* KSrPuBr₆ (space group #163): r2SCAN+U formation energy -2.13 eV/atom
* Ta₃Nb₂W (space group #11): r²SCAN CIELAB lightness 76, CIELAB a* (+ red, − green) 1, CIE 1976 b* coordinate 0.00, C* (CIELAB color) 1